Calculated properties

| Compound | Symmetry | Case | experiment | Functional | Remark | Result |
|---|---|---|---|---|---|---|
| Nb<sub>2</sub>W<sub>2</sub>STe<sub>7</sub> | P3m1 | neutral interstitial Te (Te<sub>i</sub>), 36-atom cell, from the pure elements | - | rVV10 | doubtful: the cell, or its vacuum, may be too small for this result | formation energy E<sub>f</sub> 2.10 eV |
| W<sub>2</sub>MoSe<sub>2</sub>Te<sub>4</sub> | P-6m2 | neutral Se on the Mo site (Se<sub>Mo</sub>), 36-atom cell, from the pure elements | - | r²SCAN+rVV10 | - | formation energy E<sub>f</sub> 4.36 eV |
| Ti<sub>6</sub>CO<sub>2</sub> | Pnnm | - | - | optB88-vdW | - | electronic DOS in a window of about ±0.4 eV centered on the Fermi energy 0.774 states/eV per atom |
| MoSi2-type Au<sub>2</sub>Al(100) surface | I4/mmm | 10.0 Å film | - | r²SCAN+SOC | - | vacuum work function 4.63 eV |
| Ni<sub>4</sub>Si(110) surface | I4/m | 3.8 Å film | - | DFT-r2SCAN | - | specific surface energy 2.70 J/m^2 |
| TiZn<sub>6</sub> | R-3m | - | - | DFT-PBEsol | - | electronic DOS in a window of about ±0.4 eV centered on the Fermi energy 0.443 states/eV per atom |
| NbIr<sub>4</sub>Al<sub>5</sub>(101) surface | P4/mmm | 8.7 Å film | - | MS-B86bl | doubtful: it includes the strain energy of another functional's geometry | specific surface energy 2.83 J/m^2 |
| HfZr<sub>2</sub>Rh<sub>3</sub> | - | (001)-oriented slab, about 15 Å thick (on the ordered crystal's own axes), with Ir for the outermost Rh | - | optB86b-vdW | - | electronic DOS in a window of about ±0.2 eV centered on the Fermi energy 0.495 states/eV per atom |
| Pt7ZnSi2 | I4/mmm | - | - | DFT-r2SCAN | - | electronic DOS in a window of about ±0.2 eV centered on the Fermi energy 0.390 states/eV per atom |
| Mg3RhPd2Ga3 | P-62m | Cu substituting for Mg, 1 in 9 | - | DFT-PBEsol | - | substitution energy E<sub>sub</sub> 0.90 eV |
| RbMnVBr<sub>6</sub>(11-20) surface | P312 | 6.7 Å film | - | DFT-PBEsol | - | ionisation energy 5.53 eV |
| alumina | P2<sub>1</sub>/c | - | Al2O3 (phase not stated): band gap = 8.8 eV | evGW0@r²SCAN | - | calculated largest gap near E<sub>F</sub> 7.344 eV; calculated E<sub>LUMO</sub> − E<sub>HOMO</sub> 7.344 eV |
| Zn<sub>2</sub>MgCdS<sub>3</sub>Se | Pm | - | - | DFT-PBEsol | - | V/N 22.1 Å3/atom |
| Rh<sub>4</sub>Pt<sub>5</sub> | I4/mmm | - | - | r²SCAN+rVV10 | doubtful: it includes the strain energy of another functional's geometry | ΔE<sub>f</sub> -0.02 eV/atom |
| ordered In<sub>0.5</sub>Ga<sub>0.5</sub>As | P4/mmm | - | - | rSCAN | - | electronic DOS in a window of about ±0.4 eV centered on the Fermi energy 0.479 states/eV per atom |
| stannite Cu2CdGeSe4 | I-42m | Na substituting for Cd, 1 in 4 | undoped Cu2CdGeSe4 (α, stannite type, I-42m): band gap = 1.29 eV | DFT-HSE06 | - | calculated largest gap near E<sub>F</sub> 0.974 eV; calculated E<sub>LUMO</sub> − E<sub>HOMO</sub> 0.000 eV |